MACE-MPA-0 (machine-learned potential) gives In<sub>3</sub>GaSb<sub>4</sub> in P-43m, No. 215 a longitudinal speed of sound in a polycrystal of 3.548 km/s, a transverse speed of sound in a polycrystal of 1.873 km/s and an elastic Debye temperature of 191.7 K. PBEsol predicts that Mg<sub>4</sub>Zn<sub>3</sub>CdTe<sub>8</sub> in R3m, No. 160 has a bulk modulus of 41 GPa.